According to r2SCAN + SOC, electrons in Cs2LiAl3F12 (R-3m) has a maximum power factor per unit relaxation time (PF/τ) at 300 K of 3.0 ×10¹⁰ W/(m K² s), a maximum power factor per unit relaxation time (PF/τ) at 600 K of 8.2 ×10¹⁰ W/(m K² s) and a maximum power factor per unit relaxation time (PF/τ) at 900 K of 15 ×10¹⁰ W/(m K² s).